[HSE06] baddeleyite-type HfO₂, sulfur-tungsten pair (SO–WHf), lowest formation energy configuration for each q (remark: the supercell may bias an open shell's anisotropy; not checked against measurements): lowest principal value of the force dipole tensor at defect charge q = 0 (positive when it dilates the crystal) = -6.5 eV, median of the three elastic dipole tensor eigenvalues for the defect with charge 0 (positive when the crystal tends to expand) = 3.4 eV, P1 in the 0 charge state (elastic dipole principal values ordered P1 ≥ P2 ≥ P3, positive for dilatation of the crystal) = 18.4 eV
[HSE06] zircon-type HfSiO₄, silicon-hydrogen pair (Si_Hf–Hᵢ), lowest formation energy configuration for each q (remark: not checked against measurements): lowest eigenvalue of the elastic dipole tensor in charge state -1, with the Fermi level at the VBM (positive for lattice expansion) = 8.1 eV, middle eigenvalue of the elastic dipole tensor, charge state -1, EF at the valence band maximum (positive for lattice expansion) = 13.7 eV, largest principal value of the elastic dipole tensor in charge state -1 with the Fermi level at the VBM (positive for lattice expansion) = 17.5 eV
[r2SCAN] monoclinic ZrO2 (P21/c), Nb on Zr's site next to Sr on Zr's site, in its lowest form at each charge (remark: the supercell may bias an open shell's anisotropy; not checked against measurements): lowest eigenvalue of the elastic dipole tensor in charge state -2, with the Fermi level at the VBM (positive for lattice expansion) = 6.8 eV, middle eigenvalue of the elastic dipole tensor, charge state -2, EF at the valence band maximum (positive for lattice expansion) = 13.3 eV, largest principal value of the elastic dipole tensor in charge state -2 with the Fermi level at the VBM (positive for lattice expansion) = 21.0 eV
[HSE06] zincite (ZnO), rhodium-for-zinc substitution (RhZn), lowest formation energy configuration for each q (remark: not checked against measurements): lowest eigenvalue of the elastic dipole tensor in charge state +1, with the Fermi level at the VBM (positive for lattice expansion) = 3.2 eV, middle eigenvalue of the elastic dipole tensor, charge state +1, EF at the valence band maximum (positive for lattice expansion) = 9.9 eV, largest principal value of the elastic dipole tensor in charge state +1 with the Fermi level at the VBM (positive for lattice expansion) = 9.9 eV